Compound, Space group, Case, Theory, Remark, Effective mass of electrons [m₀]
Janus SnSSe, P3m1, -, r²SCAN+D3(BJ), -, 0.38
P-AuBr, -, "isolated sheet, number of layers: 1", r²SCAN+D3(BJ), doubtful, 1.80
ordered GeS₀.₅Se₀.₅, "P2₁/m, #11", "isolated sheet, layer count 3", rev-vdW-DF2, doubtful, 2.10
Al₄Cd₂Se₃S₅, "Cm, #8", -, PBE+D3(BJ), -, 0.26